Calculated properties

Formula, Space group, Theory, Tc (isotropic Migdal–Eliashberg) [K]
Ba2Ta5O9, #123, isotropic Eliashberg theory in PBEsol, 0.0
Ca3Pd4P4, Pmmm, isotropic Eliashberg theory in PBEsol, 0.2
Ti3NbAl2, #164, isotropic Eliashberg theory in PBEsol, 4.8